Crystal  Symmetry  Case  Functional  Remark  Thermodynamic transition level 0/-1 above the valence band edge for -2% biaxial strain on (001), in the most stable defect orientation [eV]
zincblende GaAs  F-43m, #216  Te incorporated on the As sublattice paired with a vacancy on the Ga sublattice, in its lowest form at each charge  HSE06 hybrid DFT  the spin is unsure; it may have changed its form  0.188